Calculated properties

B substituting for Si at the coincidence interface of B20 CoSi(001) with N-terminated TiN(111), one solute atom per 1.15 nm², matched at 6:15 surface cells, rotated by 0°, TiN strained by 1.5% and -2.4%; DFT (r2SCAN) (remark: not checked against measurements; an idealized interface, with no sites tried inside the TiN; r2SCAN probably overstates its magnetism; may not be fully relaxed; the host has moments that may be an artifact; the interface was relaxed in a higher electronic state); E_seg^surf for solute left on TiN after separation (reference: substitutional site in bulk CoSi, negative if bound) -1.35 eV